Simulation summary

Cr5N6Ta in P-6m2, no. 187 by PET-OMat-S (machine-learned potential) -> shear modulus (Hill average) 179.1 GPa, Young's modulus (Hill average) 458.9 GPa, elastic constant C11 581.0 GPa, elastic constant C12 214.3 GPa, elastic constant C13 182.5 GPa, elastic constant C33 857.5 GPa
Ag2AuBi in P-6m2, no. 187 by MACE-MPA-0 (machine-learned potential) -> shear modulus (Hill average) 9.47 GPa, Young's modulus (Hill average) 27.06 GPa, elastic constant C11 68.44 GPa, elastic constant C12 55.69 GPa, elastic constant C13 60.86 GPa, elastic constant C33 103.0 GPa
AlCa4Ga3H4Si4 in P3m1, no. 156 by MACE-MPA-0 (machine-learned potential) -> shear modulus (Hill average) 38.48 GPa, Young's modulus (Hill average) 94.98 GPa, elastic constant C11 130.2 GPa, elastic constant C12 46.90 GPa, elastic constant C13 30.59 GPa, elastic constant C33 80.26 GPa
Ag2NbO6Os in R-3, no. 148 by MACE-MPA-0 (machine-learned potential) -> shear modulus (Hill average) 58.01 GPa, Young's modulus (Hill average) 156.2 GPa, elastic constant C11 254.8 GPa, elastic constant C12 123.0 GPa, elastic constant C13 135.7 GPa, elastic constant C33 225.3 GPa
MgO4SiZn in I212121, no. 24 by SevenNet-l3i5 (machine-learned potential) -> shear modulus (Hill average) 44.04 GPa, Young's modulus (Hill average) 117.5 GPa, Poisson's ratio (Hill average) 0.334, longitudinal speed of sound in a polycrystal 6.939 km/s, transverse speed of sound in a polycrystal 3.463 km/s, elastic Debye temperature 508.9 K
GeW2 in I4/mmm by PET-OMAD-S (machine-learned potential) -> shear modulus (Hill average) 83.04 GPa, Young's modulus (Hill average) 224.5 GPa, elastic constant C11 314.7 GPa, elastic constant C12 227.8 GPa, elastic constant C13 206.2 GPa, elastic constant C33 365.4 GPa
ordered Ga0.5Al1.5O3 in R-3, no. 148 by MACE-MPA-0+D3(BJ) (machine-learned potential) -> shear modulus (Hill average) 110.2 GPa, Young's modulus (Hill average) 276.5 GPa, elastic constant C11 439.1 GPa, elastic constant C12 138.0 GPa, elastic constant C13 74.71 GPa, elastic constant C33 287.9 GPa
AgCuI2 in P3m1, no. 156 by GFN1-xTB (tight binding) -> shear modulus (Hill average) 12.45 GPa, Young's modulus (Hill average) 34.30 GPa, elastic constant C11 62.58 GPa, elastic constant C12 37.80 GPa, elastic constant C13 35.64 GPa
F3MnTl in Pm-3m, no. 221 by DFT-PBE (remark: not the ground state) -> shear modulus (Hill average) 23.41 GPa, Young's modulus (Hill average) 62.69 GPa, elastic constant C11 98.62 GPa, elastic constant C12 48.03 GPa, elastic constant C44 22.23 GPa, largest spin moment on one atom 4.225 μB [lab value: ordered moment 4.9 μB (cubic perovskite, for Mn, 4.2 K, neutron diffraction)]
CoSiTi2 in F-43m, no. 216 by PET-OMat-S (machine-learned potential) -> shear modulus (Hill average) 45.38 GPa, Young's modulus (Hill average) 124.0 GPa, elastic constant C11 203.7 GPa, elastic constant C12 129.7 GPa, elastic constant C44 52.01 GPa, Poisson's ratio (Hill average) 0.366
ordered Sc0.75Ga0.25N in R-3m, no. 166 by SevenNet-0 (machine-learned potential) -> shear modulus (Hill average) 101.7 GPa, Young's modulus (Hill average) 263.1 GPa, elastic constant C11 353.4 GPa, elastic constant C12 155.2 GPa, elastic constant C13 130.5 GPa, elastic constant C33 371.0 GPa
CuRu in P4/mmm, no. 123 by MACE-MPA-0 (machine-learned potential) -> shear modulus (Hill average) 60.40 GPa, Young's modulus (Hill average) 164.9 GPa, elastic constant C11 285.9 GPa, elastic constant C12 207.3 GPa, elastic constant C13 163.8 GPa, elastic constant C33 228.3 GPa
Ir2Mo3Pt2W in Pmm2, no. 25 by PET-OMAD-S (machine-learned potential) -> shear modulus (Hill average) 146.0 GPa, Young's modulus (Hill average) 378.2 GPa
CSi7 in Pmm2, no. 25 by GFN1-xTB (tight binding) -> shear modulus (Hill average) 54.72 GPa, Young's modulus (Hill average) 139.2 GPa, Poisson's ratio (Hill average) 0.272, Vickers hardness (empirical estimate) 8.263 GPa, longitudinal speed of sound in a polycrystal 8.716 km/s, transverse speed of sound in a polycrystal 4.875 km/s
MoO3 in Pm-3m, no. 221 by DFT-PBE -> shear modulus (Hill average) 111.3 GPa, Young's modulus (Hill average) 283.6 GPa, elastic constant C11 531.8 GPa, elastic constant C12 47.13 GPa, elastic constant C44 62.13 GPa, Poisson's ratio (Hill average) 0.274
ordered GaAs0.5Sb0.5 in P-4m2, no. 115, constrained to the In2AsSb lattice by DFT-PBEsol (remark: doubtful) -> shear modulus (Hill average) 24.65 GPa, Young's modulus (Hill average) 51.22 GPa, elastic constant C11 53.38 GPa, elastic constant C12 -2.24 GPa, elastic constant C13 3.95 GPa, elastic constant C33 48.65 GPa
GeSn5N8 in Pm by SevenNet-0 (machine-learned potential) -> shear modulus (Hill average) 35.17 GPa, Young's modulus (Hill average) 94.54 GPa, Poisson's ratio (Hill average) 0.344, Vickers hardness (empirical estimate) 5.310 GPa, longitudinal speed of sound in a polycrystal 5.155 km/s, transverse speed of sound in a polycrystal 2.514 km/s
K2TaNbO6 in P4/mmm by DFT (r2SCAN) -> shear modulus (Hill average) 130.2 GPa, Young's modulus (Hill average) 321.6 GPa, energy relative to the Amm2 structure 1.87 meV/atom, Poisson's ratio (Hill average) 0.235, longitudinal speed of sound in a polycrystal 8.033 km/s
Pb2S3Sn2Te in Pmmm, no. 47 by PET-OMat-S (machine-learned potential) -> shear modulus (Hill average) 21.09 GPa, Young's modulus (Hill average) 54.92 GPa
ordered Hf0.5Zr0.5Se2 in I-4m2, no. 119 by DFT-PBEsol (remark: doubtful) -> shear modulus (Hill average) 34.84 GPa, Young's modulus (Hill average) 84.44 GPa, elastic constant C11 198.4 GPa, elastic constant C12 24.73 GPa, elastic constant C13 12.89 GPa, elastic constant C33 45.35 GPa
ordered Hf0.25Ti0.75Si2 in C222, no. 21 by PET-MAD-S 1.6 (machine-learned potential) -> shear modulus (Hill average) 104.8 GPa, Young's modulus (Hill average) 247.5 GPa
Pd2GeSi in Pmc21 by PET-OMAD-S (machine-learned potential) -> shear modulus (Hill average) 52.47 GPa, Young's modulus (Hill average) 140.6 GPa
Mg4SSe2Te in Amm2 by PET-OMAD-S (machine-learned potential) -> shear modulus (Hill average) 11.81 GPa, Young's modulus (Hill average) 32.49 GPa, Poisson's ratio (Hill average) 0.376, longitudinal speed of sound in a polycrystal 4.301 km/s, transverse speed of sound in a polycrystal 1.919 km/s, elastic Debye temperature 215.2 K
GaMg2P4V in I-4, no. 82 by DFT-PBEsol -> shear modulus (Hill average) 15.08 GPa, Young's modulus (Hill average) 42.13 GPa, elastic constant C11 88.26 GPa, elastic constant C12 62.35 GPa, elastic constant C13 59.36 GPa, elastic constant C33 76.37 GPa